crystal & case & theory & ionization energy [eV] \\
\hline
chloromagnesite (magnesium chloride) & freestanding sheet, number of layers: 1 & PBEsol+D3 & 8.19 \\